Computed values

[GGA-PBEsol] w-BN (P6_3mc), +2% isotropic strain within the (11-20) plane: lattice parameter along the a axis = 2.578 Å, cell length c = 4.289 Å, density = 3.378 g/cm^3, mean NN distance = 1.568 Å, shortest B–neighbor distance in the first coordination shell = 1.568 Å, longest center-to-vertex distance in the B coordination polyhedron = 1.608 Å; vs lab value: unstrained BN (wurtzite, P63mc): a = 2.553, c = 4.228 Å (XRD), density = 3.48 g/cm³ (300 K)